First-principles data

HfO6Sr2Ti in #83, +0.75% biaxial strain in the (001) plane
functional: PBE
length of lattice vector a: 5.710 Å
unit cell dimension c: 4.067 Å
crystal density: 6.232 g/cm^3
average nearest-neighbor distance ⟨dNN⟩: 2.140 Å
minimum first-shell coordination distance d_min of Hf: 2.034 Å
maximum distance from Hf to its first-shell neighbors: 2.087 Å

As2Ga3InSb2 in #6
functional: PBE
length of lattice vector a: 7.490 Å
unit cell dimension b: 4.305 Å
unit cell dimension c: 7.499 Å
crystal density: 5.226 g/cm^3
average nearest-neighbor distance ⟨dNN⟩: 2.592 Å
cell angle beta (conventional cell): 109.5 deg